TaSn2Sb3O12 in P1, no. 1 / HSEsol (remark: doubtful: it includes the strain energy of another functional's geometry) / mixing energy relative to SnSb2O6 and SnTa2O6 in the C2/c structure -14.50 meV per atom